Simulation summary

r2SCAN+U+rVV10 predicts that YFeO₆As [#2] has a calculated electronic band gap of 0.40 eV.